- NbRhSb (F-43m): r²SCAN (remark: doubtful) density of electronic states g(E) within roughly 0.2 eV on either side of the Fermi level 0.746 states/eV per atom, mean carrier speed at the Fermi energy 2.488 10⁵ m/s
- PtTaGe (Pnma): r²SCAN mass density 15.53 g/cm^3, mean distance to the closest neighbouring atom 2.520 Å, unit cell dimension a 6.539 Å, b lattice parameter 3.836 Å, length of lattice vector c 7.648 Å, Ge–neighbour distance averaged over the 9 closest atoms 2.653 Å
- NiBa$_2$Te$_4$O$_{10}$Cl$_2$ (P$\bar{1}$), As atom occupying an O lattice site (site 5 of 5), 1/20 substitution: r²SCAN total spin magnetic moment of the cell 3 μB, maximum spin magnetic moment on a single atom 1.645 μB
- Mg2AgGaS4 (I-42m), (100) surface, 14.2 Å film: GGA-PBEsol VBM depth below vacuum 6.29 eV